Computed values

Task: estimate the DFT-PBEsol result for C2 Cr3 Mo2 (space group C2/m) (under uniaxial strain of +2.4% in the [100] direction).
Answer: calculated E$_{gap}$ 0.0 eV

Q: What does PET-OMat-S (machine-learned potential) give for Cd1 Mn1 Pd1 Ti1 (space group Pmmm) (+0.75% equibiaxial strain in (010)) (remark: doubtful: it relaxed to a cell whose proportions differ from the given one's by over 8%)?
A: The E(ε) − E(0) is 0.927 meV atom⁻¹ and the avg. in-plane stress (+ = tension) is 1.201 GPa.

Q: What does rVV10 give for yttrium hexaboride (YB$_6$) (space group Pm$\bar{3}$m)?
A: The mean atomic volume is 10 A^3/atom.

Q: What does DFT-HSE06 give for Cr1 Hf2 N4 Zr1 (space group Pmmm)?
A: The magnetization M is 0.4 μ_B/atom.